Calculated properties

With r2SCAN, we obtain for Ti_i in monoclinic hafnium oxide (No. 14) (μ_tot(q = +4) = 0 μB, μ_tot(q = +3) = 1 μB) (remark: from an extrapolated curve; such barriers missed their lab check, and real ones can be far lower) a ΔE_b for electron capture, q = +4 (classical, from potential energy curves along the configuration coordinate) of 1.33 eV.